Crystal; Case; Functional; Remark; Core-level O 1s binding-energy shift (relative to its element's mean in the defect-free film) [eV]
a-InGaZnO4 obtained at a quenching rate of 270 K ps⁻¹; "O atom (neighbours Ga at 1.93 Å (which has 4 O), Ga at 2.00 Å (6 O), In at 2.23 Å (5 O), In at 2.55 Å (5 O); 2.48 Å from the defect) at an O vacancy (charge 0; the missing O was bonded to 1 In, 1 Ga and 2 Zn; nearest metals Zn at 1.8 Å, Ga at 1.9 Å, In at 2.0 Å, Zn at 2.5 Å and Zn at 3.7 Å)"; LAK ΔSCF on r²SCAN geometries; "not checked against measurements; a learned potential made the glass"; -0.49